formula & symmetry & system & method & remark & defect formation enthalpy ΔH$_f$ [eV] \\
\hline
CaCoGa$_6$ & P4/mmm & neutral vacant gallium site (Va$_{\mathrm{Ga}}$) (9-fold site), 32-atom cell, from the pure elements & OFR2 & doubtful: it includes the strain energy of another functional's geometry & 1.52 \\
RuPt$_6$Pd & P4/mmm & neutral vacant platinum site (Va$_{\mathrm{Pt}}$) (next to 2 Pd, 8 Pt and 2 Ru), 32-atom cell, from the pure elements & r2SCAN-L & doubtful: it includes the strain energy of another functional's geometry & 0.75 \\
LaZn$_5$Ga$_7$ & C2 & neutral vacant zinc site (Va$_{\mathrm{Zn}}$) (next to 6 Ga and 4 Zn), 26-atom cell, from the pure elements & vdW-DF2 & doubtful: it includes the strain energy of another functional's geometry & -1.12 \\
RuSbP & Pmn2$_1$ & neutral vacant ruthenium site (Va$_{\mathrm{Ru}}$), 24-atom cell, from the pure elements & BEEF-vdW & - & 3.02 \\
Zn$_3$Ga$_2$Si$_3$N$_8$ & Cmm2 & neutral vacant nitrogen site (Va$_{\mathrm{N}}$) (next to 1 Ga, 1 Si and 2 Zn), 32-atom cell, from the pure elements & r2SCAN+D4 & - & 3.48 \\
ZrFeCo$_4$ & F$\bar{4}$3m & neutral iron on the cobalt site (Fe$_{\mathrm{Co}}$), 24-atom cell, from the pure elements & HSE & doubtful: it includes the strain energy of another functional's geometry & -0.61 \\
ordered Ga$_{0.7}$Al$_{0.3}$ & P$\bar{1}$ & neutral vacant gallium site (Va$_{\mathrm{Ga}}$) (site 2 of 4), 30-atom cell, Ga-rich & r2SCAN+D4+SOC & doubtful: it includes the strain energy of another functional's geometry & 0.06 \\
SrCu$_3$O$_4$ & P4/mmm & neutral vacant oxygen site (Va$_{\mathrm{O}}$), 32-atom cell, from the pure elements & r²SCAN & doubtful & 2.43 \\